Calculated properties

Q: What does DFT-r2SCAN give for triclinic ScAuGd$_{2}$O$_{6}$ (P$\bar{1}$, triclinic)?
A: The formation energy is -2.9 eV per atom.

Task: estimate the DFT-r2SCAN result for orthorhombic CoCs$_{2}$F$_{5}$ (Fmm2, orthorhombic).
Answer: formation energy -2.6 eV per atom

Task: estimate the r2SCAN+D4 result for trigonal Ge$_{2}$As$_{2}$Te$_{5}$ (P$\bar{3}$m1, trigonal).
Answer: net magnetic moment 0.0 μB per atom

Task: estimate the r2SCAN+rVV10 result for monoclinic TiUO$_{5}$ (C2/c, monoclinic).
Answer: volume 13 Å³ per atom